We ran r2SCAN on InAlP2 (P-4m2) with a substitutional Be concentration of 6.8×10²⁰/cm³ (6.25% of Al lattice sites) (ordered alloy, neutral dopants in a periodic supercell, undoped r2SCAN lattice parameters, without SOC) (remark: not checked against measurements) and found that its number of valence-band holes per acceptor is 1. When AlSb (space group F-43m) doped with 2.7×10²⁰ cm⁻³ C occupying 1.56% of the Sb sublattice (neutral dopants in a periodic supercell, lattice constants fixed at the undoped r2SCAN+rVV10 values, without SOC) is calculated with r2SCAN (remark: not checked against measurements), the number of valence-band holes per acceptor is 1. We ran HSE06 on r2SCAN geometries on heavily zinc-doped AlAs (F-43m, 1.4×10²¹ dopant atoms/cm³ on 6.25% of the aluminum sites) (neutral dopants in a periodic supercell, undoped r2SCAN lattice parameters, without SOC) (remark: not checked against measurements) and found that its number of valence-band holes per acceptor is 1 and its calculated EC − EV of the undoped host is 2.085 eV. When 2H-WSe2 (P63/mmc) with Sb on 6.25% of the Se sites (2.0×10²¹ cm⁻³) (bulk layered crystal, periodic array of neutral dopants, at the undoped r2SCAN+rVV10 lattice, no spin-orbit coupling) is calculated with TASK on r2SCAN+rVV10 geometries (remark: not checked against measurements), the number of valence-band holes per acceptor is 1. When ZnTe (space group F-43m) doped with 5.6×10²⁰ cm⁻³ Li occupying 3.12% of the Zn sublattice (neutral dopants in a periodic supercell, lattice constants fixed at the undoped r2SCAN+rVV10 values, without SOC) is calculated with LAK on r2SCAN geometries (remark: not checked against measurements), the number of valence-band holes per acceptor is 1. We ran HSE06 on r2SCAN geometries on AlP (F-43m) with Cd on 3.12% of the Al sites (7.6×10²⁰ cm⁻³) (periodic array of neutral dopants, at the undoped r2SCAN lattice, no spin-orbit coupling) (remark: not checked against measurements; one dopant per cell can't show mixed charge states) and found that its number of valence-band holes per acceptor is 1. When heavily silicon-doped BAs (F-43m, 2.3×10²¹ dopant atoms/cm³ on 6.25% of the arsenic sites) (neutral dopants in a periodic supercell, undoped r2SCAN lattice parameters, without SOC) is calculated with TASK on r2SCAN geometries (remark: not checked against measurements), the number of valence-band holes per acceptor is 1. We ran r2SCAN on AlAs (space group F-43m) doped with 3.4×10²⁰ cm⁻³ Zn occupying 1.56% of the Al sublattice (neutral dopants in a periodic supercell, undoped r2SCAN lattice parameters, without SOC) (remark: not checked against measurements) and found that its number of valence-band holes per acceptor is 1.